Computed values

[r²SCAN] gadolinium titanium tantalate (space group Pna2_1): density = 7.47 g/cm³, energy above competing phases = -12 meV/atom, cohesive energy = 7.21 eV/atom